Computed values

amorphous 39.7In2O3–41.3SnO2–19Ga2O3 (mol%) was studied in DFT-r2SCAN (remark: a learned potential made the glass), where its static relative permittivity equals 14.8.
Within DFT-r2SCAN, amorphous Si–Al–O–N (29.1 at.% Si, 7.7 at.% Al, 49.9 at.% O and 13.3 at.% N) (remark: a learned potential made the glass) is found to have a static relative permittivity of 5.91.
amorphous 80SiO2–20BaO (mol%) was studied in DFT-r2SCAN (remark: a learned potential made the glass), where its static relative permittivity equals 6.14.
Within DFT-r2SCAN, amorphous 46Al2O3–54MgO (mol%) (remark: a learned potential made the glass) is found to have a static relative permittivity of 9.16.
Within DFT-r2SCAN, amorphous 48.8Ta2O5–45TiO2–6.2Sc2O3 (mol%) (remark: a learned potential made the glass) is found to have a static relative permittivity of 21.1.
Within DFT-r2SCAN, amorphous Ge44As16In9Se31 (remark: a learned potential made the glass) is found to have a static relative permittivity of 21.9.
Within DFT-r2SCAN, amorphous In55Zn24Sn21 oxide (remark: a learned potential made the glass) is found to have a static relative permittivity of 16.9.
Within DFT-r2SCAN, amorphous Ge23Sb6Se47S24 (remark: a learned potential made the glass) is found to have a static relative permittivity of 8.52.
amorphous 64.9HfO2–18.9La2O3–16.2Al2O3 (mol%) was studied in DFT-r2SCAN (remark: a learned potential made the glass), where its static relative permittivity equals 18.6.
amorphous Si72B28 oxide was studied in DFT-r2SCAN (remark: a learned potential made the glass), where its static relative permittivity equals 3.75.
amorphous 71.8SiO2–20.5La2O3–7.7B2O3 (mol%) was studied in DFT-r2SCAN (remark: a learned potential made the glass), where its static relative permittivity equals 10.6.
Within DFT-r2SCAN, amorphous Si25Ag5Se70 (remark: a learned potential made the glass) is found to have a static relative permittivity of 8.18.